Computed values

At the r²SCAN+rVV10 level, SnPb₄SeTe₄ (C2/m) (remark: doubtful: it includes the strain energy of another functional's geometry) shows an excess enthalpy over a mechanical mixture of C2/m Pb₅SeTe₄ and C2/m Sn₅SeTe₄ of -1.038 meV atom⁻¹.
At the optB88-vdW level, Sn₃Pb₂SeTe₄ (C2/m) (remark: doubtful: it includes the strain energy of another functional's geometry) shows an excess enthalpy over a mechanical mixture of C2/m Pb₅SeTe₄ and C2/m Sn₅SeTe₄ of 2.381 meV atom⁻¹.